Q: What does r2SCAN meta-GGA give for In at the Cu(111)/α-quartz SiO2(0001) coincidence interface with O-terminated SiO2 (Γ = 1/0.66 atoms/nm², 4:1 interface supercell, twisted by 0°, SiO2 lattice strained 2.8% and 2.8%) (remark: not checked against measurements; an idealized interface, with no sites tried inside the SiO2; the conductor would break within itself first; the bare oxygen-rich face may have a lower form)?
A: The surface segregation energy, substitutional solute in bulk Cu to the Cu fracture surface, negative if bound is -1.44 eV.

Task: estimate the PBEsol ΔSCF on r²SCAN+rVV10 geometries result for a C atom (in CH3AlCl; bonded to 3 H and Al) of reacted AlMe2Cl (split into CH3AlCl (on O) and CH3 (on Si)) on am-SiO2 with a surface F concentration of 4.1 at./nm² (adsorbed at an areal density of 0.69/nm²) (remark: its lab check passed, but had no case like this; one small patch, and a learned potential made the glass; the surface is metastable, as it has a lower form; other products may be lower).
Answer: C 1s XPS peak position on a binding-energy scale zeroed at the adsorbate-free surface's vacuum level and calibrated with one measured line 289.45 eV

Task: estimate the r²SCAN with HSE06 band edges + a polaron self-interaction correction result for Na at the Al position (Na_Al) in wurtzite AlN.
Answer: ZPL energy for electron capture by the -1 charge state 3.34 eV, lattice relaxation energy for electron capture by the -1 charge state 0.70 eV, mean phonon energy of the q → q − 1 electron-capture transition with q = -1 80 meV, Huang–Rhys factor S (lower bound, electron capture, q = -1) 8.8, classical NMP barrier (e⁻ capture, initial charge state -1) 2.46 eV and full width at half maximum of the emission band at 300 K for electron capture at charge -1 0.58 eV

Task: estimate the r²SCAN-D4//ωB97X-D3(BJ) result for the Cl⁻ + ZnI⁺ ion-pair channel of gas-phase ZnClI under electron impact (remark: not checked against measurements).
Answer: thermochemical threshold Eth(0 K) 9.22 eV

Q: What does DFT (PBEsol) give for Ruddlesden-Popper-type Sr4Ti3O10 ((001) film at -0.5% biaxial strain, space group Cmce, the ideal Ruddlesden-Popper cell's axes a ≤ b, single domain at 0 K and fixed strain) (remark: the same calculation in r2SCAN+rVV10 missed its lab check)?
A: The out-of-plane differential permittivity averaged over fields from −1 to +1 MV/cm is 42.3, the P_ind normal to the film (E = 1 MV/cm) is 3.66 μC/cm² and the out-of-plane energy storage density at 1 MV/cm is 1.83 J/cm³.

Q: What does HSE06 hybrid DFT give for a substitutional fluorine impurity (F_O) in amorphous InGaZnO4 (first shell of the O site before the defect is introduced: Zn at 1.91 Å, In at 2.16, 2.16 and 2.29 Å) (remark: a learned potential made the glass; not checked against measurements; one site in one model)?
A: The energy of the oxygen vacancy filling reaction with half a molecule of F2 (defect charge 0 unfilled and +1 filled, Fermi level at the conduction band minimum, negative if favoured) is -4.38 eV and the energy of the oxygen vacancy filling reaction with half a molecule of F2 (defect charge +2 unfilled and +1 filled, Fermi level at the conduction band minimum, negative if favoured) is -5.31 eV.

Q: What does r2SCAN meta-GGA give for a Zn atom (neighbours O at 1.94, 1.97, 2.00 and 2.37 Å; nearest metal Ga at 2.84 Å; 2.07 Å from the defect) at an O vacancy (charge +1; the missing O was bonded to 1 Ga and 3 Zn; nearest metals Ga at 1.7 Å, Zn at 2.1 Å, Zn at 2.4 Å, Zn at 2.7 Å and Zn at 3.3 Å) in amorphous In-Ga-Zn oxide (In:Ga:Zn = 1:3:6) (remark: a learned potential made the glass; this form is never the stable one in HSE06)?
A: The s contribution to the local spin moment in the PAW sphere is 0.005 electrons, the l = 1 projected spin population in the atom's PAW augmentation sphere is 0.004 electrons and the d-projected spin population within the atomic PAW sphere is 0.013 electrons.

Task: estimate the RPBE result for a threefold-coordinated Si with two O and one Si neighbours and an unpaired dangling bond, near the SiO2/Si(111) interface (1.4 Å into the amorphous SiO2 from interface 1, total charge 0, reaction: Si• + NH3 → Si-NH2 + H) (remark: one path at one site in one model; the released atom ends up bonded, not free; an end point may not be fully relaxed; more than one step, with one saddle converged; not checked against measurements).
Answer: ETS − EIS 0.02 eV

Q: What does PBE0-D3(BJ) give for the gas-phase reaction AlEt3(CO) → AlEt3 + CO?
A: The Al-C bond length to the leaving ligand in the reactant is 2.194 Å, the total Wiberg-Mayer bond index to the leaving ligand is 0.49, the relaxed force constant of the breaking bond is 45 N/m, the q_Bader(LG), reactant (LG = leaving group) is -0.06 e and the vertical electronic dissociation energy (unrelaxed fragments) is 52 kJ mol⁻¹.

Task: estimate the r²SCAN+rVV10 result for the etch step (*Ge)2(*GeH)Ge(OH) + HCl(g) → (*Ge)2(*GeH)GeCl + H2O(g) (HCl replacing OH) on Ge(100)-(2×1), with one OH and one H on each dimer, and every OH on the same side of the row (at the Ge that starts bonded to O at 1.80, Ge at 2.44, Ge at 2.45 and Ge at 2.52 Å, whose 1.80 Å bond breaks, 1.28 nm² cell).
Answer: vibrational zero-point energy of the separated products relative to that of the separated reactants 0.06 eV

Task: estimate the r²SCAN-D4//ωB97X-D3(BJ) result for the gas-phase dissociative ionization e⁻ + BeMe → Be + CH3⁺ + 2 e⁻ (remark: not checked against measurements).
Answer: thermochemical threshold Eth(0 K) 12.53 eV

Q: What does transition-state theory on rev-vdW-DF2//r²SCAN+rVV10 give for the reaction Hf(MeCp)2Me2 → C14H19Hf* + H* (by C-H scission; Hf(MeCp)2Me2 = dimethylbis(methylcyclopentadienyl)hafnium) at a full inhibitor layer of aniline (bound by aniline → C6H6N* + ½ H2; 2.0 per nm²), less one molecule per cell, on W(110) (clean surface) (1.48 nm² supercell, gas pressure 10 Pa) (remark: not checked against measurements; an unconfirmed saddle; with estimated vibrations)?
A: The log10 of the net turnover frequency in s⁻¹ at 150 °C, neglecting competing reactions is 4.1, the log10 of the net turnover frequency in s⁻¹ at 250 °C, neglecting competing reactions is 4.1 and the log10 of the net turnover frequency in s⁻¹ at 350 °C, neglecting competing reactions is 4.0.

Q: What does detailed balance with unit sticking on rev-vdW-DF2 give for Si3H8 adsorbed on Si-terminated IrSi(011) (axes b < a < c) (remark: this method missed its lab check on binding energies; some starts fell apart, so it may be short-lived)?
A: The log10(k_des/s⁻¹) at 200 °C is 10.8, the log10(k_des/s⁻¹) at 300 °C is 11.8 and the log10(k_des/s⁻¹) at 400 °C is 12.4.

Task: estimate the HSE06 on r²SCAN geometries result for an O atom (bonded to 1 Ga and 3 Zn; 2.94 Å from the defect) at interstitial H (charge +1; as a hydroxyl; nearest metals Ga at 2.3 Å, Zn at 2.6 Å, Ga at 2.7 Å, Zn at 2.9 Å and Zn at 3.1 Å) in amorphous Ga-Zn oxide (Ga:Zn = 1:5) (remark: such values missed their lab check; a learned potential made the glass).
Answer: NQCC C_Q for ¹⁷O -3.61 MHz

Q: What does r²SCAN+rVV10 give for the Al(110) surface carrying 4.4 adsorbed sulfur atoms per nm², with no termination before adsorption (0.90 nm^2 surface supercell) (remark: a rebuilt layer, which a real surface needn't reach)?
A: The average Bader charge on added S atoms coordinated to 4 Al is -1.66 e and the mean length of the S-Al bonds formed by added S with Al coordination number 4 is 2.495 Å.

Task: estimate the r²SCAN+rVV10 result for the removal of one surface atom as Ag(g) on Ag(100) surface carrying 3.0 adsorbed chlorine atoms per nm², with no termination before adsorption (1.33 nm^2 surface supercell) (remark: not checked against measurements; an upper bound).
Answer: E_rem, lowest value among the sites found, any ligands sourced from the surface 3.52 eV